Simulation summary

1. AsAuF₆ (Fm3̄m, #225): HSE06 theoretical direct band gap 2.184 eV
2. lead zinc telluride (PbZnTe₂) (P4/mmm, #123): LDA (remark: doubtful: it includes the strain energy of another functional's geometry) ΔH_f 0.09 eV per atom
3. CuPt-ordered Ga₂PAs, P = 1.5 GPa: PBEsol electron band mass 0.11 m0
4. intermetallic Nb₂MoIr₃Co₆ (Pmmm, #47): r2SCAN theoretical bandgap energy 0.00 eV